According to DFT (LDA), 1T-tungsten diselenide has a density of states within about 0.2 eV of the Fermi level of 0.365 states/eV per atom and a mean Fermi velocity of 4.107 10⁵ m/s.

At the PW91 level, hafnium diboride (#191) (lattice fixed to that of TiB₂) shows a density of states within about 0.2 eV of the Fermi level of 0.093 states/eV per atom.

At the optB86b-vdW level, lutetium nickel borocarbide (#139) (under 6 GPa) shows a density of states within about 0.2 eV of the Fermi level of 0.481 states/eV per atom.

At the SCAN level, LuWAs₃ (#167) (under 8 GPa) shows a density of states within about 0.2 eV of the Fermi level of 0.623 states/eV per atom.

At the SCAN level, Pb2GeSn (R3m) shows a density of states within about 0.2 eV of the Fermi level of 0.254 states/eV per atom.

At the DFT (LDA) level, a 2D form of vanadium(III) oxybromide (biaxial in-plane strain ε = +1.5%) shows a density of states within about 0.2 eV of the Fermi level of 0.824 states/eV per atom, a spin polarisation near the Fermi level of 91.42 %, a largest spin moment on one atom of 1.839 μB and a mean in-plane stress, positive in tension of 2.451 N/m.

At the DFT-PBEsol level, VMnB (#69) (lattice fixed to that of NbMnB) shows a density of states within about 0.2 eV of the Fermi level of 0.934 states/eV per atom, a spin polarisation near the Fermi level of 28.22 % and a largest spin moment on one atom of 1.011 μB.

According to WC, a 2D form of ordered ZrSnS₀.₅Se₃.₅ (in-plane uniaxial ε = -1.2%, ⊥ shortest lattice translation) has a density of states within about 0.2 eV of the Fermi level of 0.203 states/eV per atom.

According to DFT-r2SCAN, TaSiC₂ (#160) (uniaxial [1-100] strain of -1.6%) has a density of states within about 0.2 eV of the Fermi level of 0.369 states/eV per atom, a mean Fermi velocity of 3.709 10⁵ m/s, an energy relative to the unstrained cell of 3.652 meV/atom and a uniaxial stress, positive in tension of -5.831 GPa.

According to DFT-r2SCAN, NaCl-type indium(III) antimonide has a density of states within about 0.2 eV of the Fermi level of 0.600 states/eV per atom and a mean Fermi velocity of 9.940 10⁵ m/s.

According to DFT-r2SCAN, TiAlAs (#43) (biaxial ε∥ = +1.2%, (001) plane) has a density of states within about 0.2 eV of the Fermi level of 0.329 states/eV per atom, an energy relative to the unstrained cell of 4.376 meV/atom and a mean in-plane stress, positive in tension of 3.872 GPa.

According to DFT-PBE, Ca₂SnSb (#38) (biaxial ε∥ = +2.4%, (010) plane) has a density of states within about 0.2 eV of the Fermi level of 0.622 states/eV per atom and a mean Fermi velocity of 4.768 10⁵ m/s.

According to r²SCAN+rVV10, SnSSe (#186) (under 1 GPa) has a density of states within about 0.2 eV of the Fermi level of 0.286 states/eV per atom.

At the DFT-r2SCAN level, NaAgHgO₂ (#107) (under 2.5 GPa) shows a density of states within about 0.2 eV of the Fermi level of 0.098 states/eV per atom.

According to DFT-r2SCAN, CuBSe2 (P3m1) has a density of states within about 0.2 eV of the Fermi level of 0.211 states/eV per atom and a mean Fermi velocity of 3.368 10⁵ m/s.

At the DFT-PBEsol level, MnCo₂Ni (#123) shows a density of states within about 0.2 eV of the Fermi level of 1.462 states/eV per atom, a mean Fermi velocity of 2.315 10⁵ m/s, a spin polarisation near the Fermi level of 40.04 % and a largest spin moment on one atom of 2.112 μB.